First-principles data

| Compound | Space group | Method | Result |
|---|---|---|---|
| Al2CS | I-42d | HSE06 hybrid DFT | calculated min. direct gap 2.52 eV; calculated density 2.68 g/cc |
| Ge1 Hf1 Se3 | R3m, #160 | r2SCAN+D4 | shear modulus 19 GPa; elastic modulus 46 GPa |